Calculated properties

Task: estimate the r²SCAN result for C on B's site next to interstitial H in BN [F-43m] (charge -2) (remark: such values missed their lab check).
Answer: initial-state N 1s core-level shift (CLS) in binding energy vs. pristine bulk, mean over 2 atoms 1.7 Å from the defect centre -0.60 eV, ΔEB(N 1s) w.r.t. perfect bulk (initial-state approx., 1 atom, 1.9 Å from defect center) -4.64 eV, ΔEB(N 1s) w.r.t. perfect bulk (initial-state approx., 1 atom, 2.0 Å from defect center) -3.48 eV, ΔEB(N 1s) w.r.t. perfect bulk (initial-state approx., 1 atom, 2.9 Å from defect center) -0.99 eV, N 1s binding energy shift from the defect-free crystal in the initial-state approximation, for one atom 4.0 Å from the defect centre (lower value of 2 site types at this distance) -3.60 eV and initial-state N 1s core-level binding energy shift relative to the pristine crystal, averaged over 2 atoms at 4.0 Å from the defect center (higher value of 2 inequivalent site types at that distance) -1.62 eV

Q: What does PBEsol on HSE06 geometries give for Li on Zn's site next to Li on Zn's site in wurtzite ZnO [P63mc] (charge -1, spin 1/2, about C1 symmetry)?
A: The summed spin population Σρ(Li) is 0.00 electrons, the summed spin population Σρ(O) is 0.87 electrons and the summed spin population Σρ(Zn) is 0.12 electrons.

Task: estimate the PBEsol on HSE06 geometries result for interstitial H (charge +1; 9.0 Å into the Si from the interface; nearest its centre are H at 0.0 Å, Si at 1.6 Å and Si at 1.6 Å) in a stack of SiO2/Si(111) interface (remark: atoms' shifts narrowly missed their lab check; one small model of the interface).
Answer: initial-state ΔBE(Si 2p) due to the defect (avg. of 2 atoms, 4.0 Å from defect center) 0.30 eV and initial-state ΔBE(Si 2p) due to the defect (avg. of 2 atoms, 4.1 Å from defect center) 0.30 eV

Task: estimate the r²SCAN+rVV10 result for a freestanding Hf0.5Zr0.5O2 membrane with (001) faces and 6 cation layers, derived from the polar oIII polymorph (Pca2_1) (P along c, Hf and Zr in alternate planes, 1×2 periodicity, 2 OH⁻ on the positive polar surface and 2 H⁺ on the negative polar surface, doping 1 Mg_Hf and 1 V_O per 53 Å², dopant sites in the top cation layer of the positive polar surface) (remark: not checked against measurements).
Answer: mean doping-induced bond-vector change in cation layer 1 from the positive polar face 0.48 Å, mean doping-induced bond-vector change in cation layer 2 from the positive polar face 0.13 Å, mean doping-induced bond-vector change in cation layer 3 from the positive polar face 0.05 Å, mean doping-induced bond-vector change in cation layer 4 from the positive polar face 0.02 Å, mean doping-induced bond-vector change in cation layer 5 from the positive polar face 0.01 Å and mean doping-induced bond-vector change in cation layer 6 from the positive polar face 0.00 Å

Task: estimate the LAK on r²SCAN geometries result for an O atom (bonded to 1 In, 1 Ga and 2 Zn; 3.89 Å from the defect) at interstitial H (charge +1; as a hydroxyl; nearest metals Zn at 2.5 Å, Zn at 2.5 Å, In at 2.6 Å, In at 2.7 Å and In at 2.8 Å) in non-crystalline In–Ga–Zn oxide with [In]:[Ga]:[Zn] = 1:3:2 (remark: such values missed their lab check; a learned potential made the glass).
Answer: electric quadrupole coupling constant C_Q of the O-17 nucleus 4.04 MHz

Task: estimate the r²SCAN+rVV10 result for the etch step *Ta + *OH + HBr(g) → *Ta-Br + H2O(g) (HBr turning OH into H2O) on amorphous Ta2O5 surface bearing 4.7 OH per square nanometer (r(Ta–O) 1.86, 1.90, 1.93, 1.97, 2.16 and 2.17 Å in the initial state, 1.27 nm² cell) (remark: one patch of a glass that a learned potential made; the surface is metastable, as it has a lower form).
Answer: length of the new tantalum–bromine bond in the reaction product 2.55 Å

Task: estimate the PBE0-D3(BJ)//ωB97X-D3(BJ) result for the protonolysis reaction RhF5I(g) + HI(g) → RhF4I2(g) + HF(g) (remark: the same calculation in ωB97M-V missed its lab check on transition metals' reaction enthalpies; spin-contaminated; a ground state's spin is unsure; a species has a lower, rearranged form).
Answer: ΔH_rxn at 298 K -152.6 kJ mol⁻¹

Task: estimate the LAK on r²SCAN geometries result for an O atom (bonded to 3 In and 1 Zn; 3.12 Å from the defect) (the lower in coupling of 2 such) at an O vacancy holding one H (charge -1; as H on metal; the missing O was bonded to 2 In and 2 Zn; nearest metals Zn at 1.8 Å, Zn at 1.9 Å, In at 2.1 Å, In at 2.6 Å and Zn at 3.7 Å) in amorphous In-Ga-Zn oxide (In:Ga:Zn = 3:1:1) (remark: such values missed their lab check; a learned potential made the glass; it may ionize in a larger cell; metals trap two of the electrons, and in HSE06 such forms are almost never as stable as charge +1).
Answer: electric quadrupole coupling constant C_Q of the O-17 nucleus -0.94 MHz

Task: estimate the HSE06 result for C on O's site next to interstitial Li in β-Ga2O3 [C2/m] (charge 0, spin 1/2, on the O site with 4 Ga at a mean 2.01 Å, about C1 symmetry, nucleus: O with 4 Ga at 1.87 to 2.12 Å, 3.09 Å from the atom with the most spin) (remark: this charge is never the stable one).
Answer: ¹⁷O A-tensor eigenvalue of smallest magnitude -11.8 MHz, intermediate-magnitude principal value of the ¹⁷O hyperfine tensor -11.9 MHz, largest-magnitude principal value of the ¹⁷O hyperfine tensor -31.2 MHz and core spin-polarisation contribution to A_iso(¹⁷O) 5.14 MHz

Q: What does HSE06 give for a W–Si defect pair (W_Hf–Si_Hf) in monoclinic HfO2 [P21/c] (μ_tot(q = -1) = 1 μB, μ_tot(q = -2) = 2 μB, q = -2 in a metastable atomic configuration) (remark: may be a broken-symmetry spin state; the host also self-traps holes; such energies were too low in their lab check)?
A: The vertical emission energy for radiative hole capture at charge state -2 is 3.85 eV.

Task: estimate the r²SCAN+rVV10 result for the etch step (*O)3SiF + HF(g) → (*O)2SiF2 + *OH (HF breaking the Si-O back bond) on amorphous SiO2 with 4.1 F per nm² (at the Si that starts bonded to F at 1.56, O at 1.61, O at 1.62 and O at 1.64 Å, whose 1.64 Å bond breaks, 1.45 nm² cell) (remark: one patch of a glass that a learned potential made; one site of one small amorphous model; the surface is metastable, as it has a lower form).
Answer: outward dipole moment of the cell at the TS relative to the unreacted surface -0.21 e Å and outward supercell dipole with surface-bound products minus that of the starting surface 0.01 e Å

Task: estimate the rev-vdW-DF2 result for CH2CC(ads) → CH2(ads) + C2(ads) on NiAl(100) with Al termination.
Answer: length of the breaking C-C bond at the TS 2.07 Å, imaginary frequency of the transition state (magnitude, rigid slab) 410 cm⁻¹, total net Bader charge of the adsorbed species in the TS geometry -3.07 e and zero-point energy correction to the forward activation energy -0.10 eV

Q: What does PW6B95-D3(BJ)//ωB97X-D3(BJ) give for the product complex of the gas-phase ligand exchange Ru(acac)2(CO)2 + AlCl3 → Ru(acac)Cl(CO)2 + Al(acac)Cl2 (singlet; acac: acetylacetonate) (remark: not checked against measurements)?
A: The H − H(separated reactants) at 298 K is -213.2 kJ mol⁻¹.

Q: What does r²SCAN on HSE06 geometries give for B on Ge's site next to S on Ge's site in diamond-cubic Ge [Fd-3m] (at the measured lattice, charge 0, spin 1/2, about Cs symmetry, nucleus: Ge with 4 Ge at 2.42 to 2.44 Å, 2.42 Å from the atom with the most spin)?
A: The spin density integrated over the atom's Voronoi cell is 0.046 electrons.

Q: What does HSE06 give for interstitial oxygen near the interface between amorphous SiO2 and the underlying amorphous InGaZnO4 (4.7 Å inside amorphous InGaZnO4 from interface 1, 1×Ga + 1×In + 1×O bonding in charge state +2, 2×Ga + 2×In in charge state -2) (remark: one site in one model)?
A: The net spin magnetic moment in charge state -2 is 0.00 μ_B, the nearest-neighbor distance of the O atom, to Ga, charge state -2 is 1.915 Å and the IAO charge of the O atom, charge state -2 is -0.77 e.

Task: estimate the r²SCAN result for an O atom (bonded to 1 In and 2 Ga; 2.98 Å from the defect) at an O vacancy holding one H (charge +1; as H on metal; the missing O was bonded to 1 In and 2 Ga; nearest metals Ga at 1.6 Å, In at 2.3 Å, Ga at 2.7 Å, Ga at 2.9 Å and Ga at 3.2 Å) in amorphous In-Ga-O with In:Ga = 1:5 (remark: not checked against measurements; a learned potential made the glass; includes a lasting rearrangement of the glass; without the cell's charged background, about 0.2 eV higher per unit of positive charge; with the core hole its sign may differ).
Answer: initial-state O 1s binding energy relative to the average for oxygen in the defect-free film 0.74 eV and ΔEB(O 1s, initial state) with respect to the same site in the defect-free cell 0.38 eV